Formula	System	Method	Remark	¹⁷O QCC (C_Q) [MHz]	Quadrupole asymmetry parameter η
InGaZnO4 in a low-density amorphous state at 4.75 g/cm³	O atom (bonded to 1 In and 3 Zn; 3.25 Å from the defect) at interstitial H (charge +1; as a hydroxyl; nearest metals In at 2.6 Å, In at 2.6 Å, Zn at 2.8 Å, In at 2.8 Å and Zn at 3.0 Å)	r²SCAN	such values missed their lab check; a learned potential made the glass	1.75	0.42